Task: estimate the DFT-r2SCAN result for Hf3MnFe8 intermetallic [R3m, #160].
Answer: net magnetization 1.59 Bohr magnetons per atom

Q: What does the study of a defect (r2SCAN, against HSE06's band edges) give for Bi-site Sr (Sr_Bi) in Bi2SiO5 [Cmc2_1, #36]?
A: The defect formation energy at mid-gap under the most favorable growth conditions is 0.36 eV.